Calculated properties

With DFT-PBEsol, we obtain for Sr<sub>3</sub>ZrTi<sub>2</sub>O<sub>9</sub> in P4/mmm, No. 123 ((110)-plane biaxial strain: +1%) a mean atomic volume of 12.8 A^3/atom.

With DFT-PBEsol, we obtain for In<sub>2</sub>GaBSb<sub>4</sub> in Pm, No. 6 a mean atomic volume of 28.2 A^3/atom.